Calculated properties

[DFT (r2SCAN)] La3YIn [Cmcm]: resistivity times mean free path along worst axis = 20.6 ×10⁻¹⁶ Ω m²
[r2SCAN+U] orthorhombic As1 Ga2 Mn1 O8 [Cmmm, no. 65]: resistivity times mean free path along worst axis = 51.1 ×10⁻¹⁶ Ω m², spin polarisation of current = 34 %
[DFT (r2SCAN)] tetragonal Cu1 Pd3 Sn4 Sr2 [P-4m2, no. 115]: resistivity times mean free path along worst axis = 33.1 ×10⁻¹⁶ Ω m²
[DFT (r2SCAN)] tetragonal Cr1 Hf2 Ni1 [P4/mmm, no. 123]: resistivity times mean free path along worst axis = 10.1 ×10⁻¹⁶ Ω m², spin polarisation of current = 3 %
[DFT (r2SCAN)] hexagonal B1 Ru1 Y1 [P-6m2, no. 187]: resistivity times mean free path along worst axis = 18.7 ×10⁻¹⁶ Ω m²
[DFT (r2SCAN)] trigonal N1 S2 Y3 [P-3m1, no. 164]: resistivity times mean free path along worst axis = 17.8 ×10⁻¹⁶ Ω m²
[DFT (r2SCAN)] orthorhombic Nb1 Pd1 Pt6 [Fmmm, no. 69]: resistivity times mean free path along worst axis = 19.0 ×10⁻¹⁶ Ω m²
[DFT (r2SCAN)] hexagonal Ge4 Pd6 Sr1 [P-6m2, no. 187]: resistivity times mean free path along worst axis = 23.5 ×10⁻¹⁶ Ω m²
[DFT (r2SCAN)] tetragonal C1 Sb2 Ti6 [I4/mmm, no. 139]: resistivity times mean free path along worst axis = 31.1 ×10⁻¹⁶ Ω m²
[DFT (r2SCAN)] hexagonal Ba1 Pd1 Zn1 [P-6m2, no. 187]: resistivity times mean free path along worst axis = 27.3 ×10⁻¹⁶ Ω m²
[DFT (r2SCAN)] tetragonal Al4 La1 Rh1 Si2 [P4/mmm, no. 123]: resistivity times mean free path along worst axis = 29.4 ×10⁻¹⁶ Ω m²
[DFT (r2SCAN)] orthorhombic Cu5 Ge2 [Cmcm, no. 63]: resistivity times mean free path along worst axis = 13.0 ×10⁻¹⁶ Ω m²
[r2SCAN+U] rhombohedral Fe1 Mn3 O24 P6 [R3, no. 146]: resistivity times mean free path along worst axis = 135 ×10⁻¹⁶ Ω m², spin polarisation of current = 100 %
[DFT (r2SCAN)] tetragonal Ba2 La1 O6 Te1 [I4/m, no. 87]: resistivity times mean free path along worst axis = 44.7 ×10⁻¹⁶ Ω m², spin polarisation of current = -4 %
[DFT (r2SCAN)] rhombohedral Ni1 Pd2 Sc4 [R-3m, no. 166]: resistivity times mean free path along worst axis = 16.1 ×10⁻¹⁶ Ω m²
[DFT (r2SCAN)] Nb2Mn4Ga3C3 [C2/c]: resistivity times mean free path along worst axis = 37.3 ×10⁻¹⁶ Ω m², spin polarisation of current = -15 %
[DFT (r2SCAN)] Ba6Pd2Ag [P-31m]: resistivity times mean free path along worst axis = 48.5 ×10⁻¹⁶ Ω m²
[DFT (r2SCAN)] Y2Pd5Sn2 [P4/mmm]: resistivity times mean free path along worst axis = 36.3 ×10⁻¹⁶ Ω m²
[DFT (r2SCAN)] tetragonal N1 Ta1 Ti1 [P4/mmm, no. 123]: resistivity times mean free path along worst axis = 16.4 ×10⁻¹⁶ Ω m²
[DFT (r2SCAN)] orthorhombic Cr1 Ge1 V1 [Pnma, no. 62]: resistivity times mean free path along worst axis = 48.1 ×10⁻¹⁶ Ω m², spin polarisation of current = -6 %
[DFT (r2SCAN)] orthorhombic Ga1 Hf1 Pd2 [Pmmn, no. 59]: resistivity times mean free path along worst axis = 18.3 ×10⁻¹⁶ Ω m²
[DFT (r2SCAN)] rhombohedral Ca1 Ga1 Pd4 Zn2 [R-3m, no. 166]: resistivity times mean free path along worst axis = 17.3 ×10⁻¹⁶ Ω m²
[DFT (r2SCAN)] Hf2O [Pnnm]: resistivity times mean free path along worst axis = 39.4 ×10⁻¹⁶ Ω m²
[r2SCAN+rVV10] Ba3Pd2Sb3 [Cmcm]: resistivity times mean free path along worst axis = 57.2 ×10⁻¹⁶ Ω m²